With DFT (r2SCAN), we obtain for L12 Fe3Pt in Pm-3m (ε_biax = +2% in the (001) plane, all other strains zero) (remark: doubtful) an E(ε) − E(0) of 11.07 meV/atom.
With PET-OMat-S (machine-learned potential), we obtain for CHf2N2Zr in Imm2 a bulk modulus B0 of 238 GPa.
With DFT (PBEsol), we obtain for Cs2CuK3O2Te in P-4m2 (remark: doubtful) a hole eff. mass (directional harmonic avg.) of 1.974 m_0.
With DFT (PBEsol), we obtain for KLiTe in P4/nmm (ε_biax = +2% in the (001) plane, all other strains zero) a calculated bandgap of 2.38 eV.
Calculations on C in Ia-3 with DFT (r2SCAN) yield a bulk modulus B0 of 400 GPa. In the lab, C (diamond, Fd-3m) shows a bulk modulus of 443 GPa.
Calculations on Rb2SnI6 in Fm-3m (+2.4% biaxial strain in the (001) plane, other dimensions held) with PET-MAD-S 1.6 (machine-learned potential) yield an E(ε) − E(0) of 3.259 meV/atom and a mean biaxial stress (tension positive) of 0.469 GPa.
Calculations on tetragonal zirconium(IV) oxide (under biaxial strain of -2.4% in the (110) plane) with HSE06@PBE yield a calculated bandgap of 5.93 eV. Experiment gives unstrained ZrO2 (tetragonal, P42/nmc) a band gap of 5.8 eV.
With WC, we obtain for Al4Mo2NiRh in R-3m (4 GPa) a density of states within about 0.2 eV of the Fermi energy of 1.089 states/eV per atom.
With PET-OMAD-S+D3(BJ) (machine-learned potential), we obtain for β-indium(II) selenide (under biaxial strain of -4.5% in the (0001) plane) an atomic volume of 25.7 Å3/atom.
With DFT (PBEsol), we obtain for O5TiW in Amm2 (ε_biax = -3.6% in the (001) plane, all other strains zero) a density of states within about 0.2 eV of the Fermi energy of 0.091 states/eV per atom, an E(ε) − E(0) of 71.06 meV/atom and a mean biaxial stress (tension positive) of -25.55 GPa.
Calculations on Br2PPb2Rb in P-6m2 (under biaxial strain of +1% in the (0001) plane) with PET-MAD-S 1.6 (machine-learned potential) (remark: without LO-TO splitting) yield a top zone-centre optical mode of 221 1/cm.
Calculations on N6Nb2TaV3 in Pm (uniaxial [010] strain of -3%) with DFT (PBEsol) yield a density of states within about 0.4 eV of the Fermi energy of 0.165 states/eV per atom, an E(ε) − E(0) of 15.44 meV/atom and an axial stress under uniaxial loading (tensile positive) of -17.76 GPa.